Simulation summary

formula	space group	system	theory	remark	result
ruthenium aluminide	#221	Cd dissolved, rich limits from the elemental reference phases or the onset of spontaneous vacancy formation, neglecting secondary compound phases	r²SCAN	this method missed its lab check; this route is in doubt	equilibrium activation energy Q for diffusion via Ru vacancies in the Ru-rich limit, measured from its lowest-energy site 3.89 eV; activation energy for Al-vacancy-mediated diffusion at equilibrium under Ru-rich conditions, referenced to the most stable site 6.20 eV; activation energy for Ru-vacancy-mediated diffusion at equilibrium under Al-rich conditions, referenced to the most stable site 2.47 eV; equilibrium activation energy Q for diffusion via Al vacancies in the Al-rich limit, measured from its lowest-energy site 10.48 eV
RuTi	#221	Os dissolved, rich limits from the elemental reference phases or the onset of spontaneous vacancy formation, neglecting secondary compound phases	optB86b-vdW on r²SCAN geometries	the same calculation in r2SCAN missed its lab check	equilibrium activation energy Q for diffusion via Ru vacancies in the Ru-rich limit, measured from its lowest-energy site 7.54 eV; activation energy for Ru-vacancy-mediated diffusion at equilibrium under Ti-rich conditions, referenced to the most stable site 6.02 eV
Al₃Ru₂	#139	Co dissolved, rich limits from the elemental reference phases or the onset of spontaneous vacancy formation, neglecting secondary compound phases	RPBE on r²SCAN geometries	the same calculation in r2SCAN missed its lab check; this route is in doubt	equilibrium activation energy Q for diffusion via Ru vacancies in the Ru-rich limit, measured from its lowest-energy site 5.19 eV; activation energy for Al-vacancy-mediated diffusion at equilibrium under Ru-rich conditions, referenced to the most stable site 2.65 eV; activation energy for Ru-vacancy-mediated diffusion at equilibrium under Al-rich conditions, referenced to the most stable site 3.51 eV; equilibrium activation energy Q for diffusion via Al vacancies in the Al-rich limit, measured from its lowest-energy site 6.58 eV